Computed values

* α′-Ag<sub>3</sub>In (space group Pm-3m, #221), gallium at the indium position, 1/8 substitution: DFT (r2SCAN) (remark: doubtful) DOS near E<sub>F</sub> (about ±0.4 eV) 0.316 states/eV per atom